1. L10 TiGa (P4/mmm): RPBE + Boltzmann transport (remark: the same calculation in r2SCAN missed its lab check) phonon-limited electrical resistivity along a at 673 K 33.9 μΩ cm, phonon-limited electrical resistivity along c at 673 K 73.3 μΩ cm, ρph,avg at 673 K (average over directions) 41.3 μΩ cm
2. hexagonal GaAu2Mg (P6_3/mmc, no. 194): r2SCAN + Boltzmann transport (remark: this method missed its lab check) phonon-limited electrical resistivity along a at 673 K 15.5 μΩ cm, phonon-limited electrical resistivity along c at 673 K 45.2 μΩ cm, ρph,avg at 673 K (average over directions) 19.9 μΩ cm
3. hexagonal RuHfP: r2SCAN with spin–orbit coupling + Boltzmann transport (remark: the same calculation in r2SCAN missed its lab check; the phonons aren't converged; the lattice has imaginary phonons at 295 K in one or more functionals; the mean free path is too short for Boltzmann transport to be reliable) phonon-limited electrical resistivity along a at 673 K 1220 μΩ cm, phonon-limited electrical resistivity along c at 673 K 240 μΩ cm, ρph,avg at 673 K (average over directions) 517 μΩ cm
4. hexagonal PtLi (P-6m2, no. 187): r2SCAN + Boltzmann transport (remark: this method missed its lab check) phonon-limited electrical resistivity along a at 673 K 7.72 μΩ cm, phonon-limited electrical resistivity along c at 673 K 27.5 μΩ cm, ρph,avg at 673 K (average over directions) 10.2 μΩ cm
5. epsilon-SnCu3 (Pmmn, no. 59), with lattice parameters ordered a < b: r2SCAN with spin–orbit coupling + Boltzmann transport (remark: the same calculation in r2SCAN missed its lab check) phonon-limited electrical resistivity along a at 673 K 12.8 μΩ cm, phonon-limited electrical resistivity along b at 673 K 14.8 μΩ cm, phonon-limited electrical resistivity along c at 673 K 16.4 μΩ cm, ρph,avg at 673 K (average over directions) 14.5 μΩ cm
6. tetragonal Au2YSi2 (I4/mmm, no. 139): r2SCAN + Boltzmann transport (remark: this method missed its lab check) phonon-limited electrical resistivity along a at 673 K 42.9 μΩ cm, phonon-limited electrical resistivity along c at 673 K 40.7 μΩ cm, ρph,avg at 673 K (average over directions) 42.1 μΩ cm
7. hexagonal Cu2La (P6/mmm, no. 191): r2SCAN with spin–orbit coupling + Boltzmann transport (remark: the same calculation in r2SCAN missed its lab check) phonon-limited electrical resistivity along a at 673 K 39.5 μΩ cm, phonon-limited electrical resistivity along c at 673 K 65.5 μΩ cm, ρph,avg at 673 K (average over directions) 45.5 μΩ cm
8. orthorhombic Al3Ni5 (Cmmm, no. 65), with lattice parameters ordered a < b: r2SCAN + Boltzmann transport (remark: this method missed its lab check) phonon-limited electrical resistivity along a at 673 K 27.1 μΩ cm, phonon-limited electrical resistivity along b at 673 K 45.4 μΩ cm, phonon-limited electrical resistivity along c at 673 K 27.1 μΩ cm, ρph,avg at 673 K (average over directions) 31.3 μΩ cm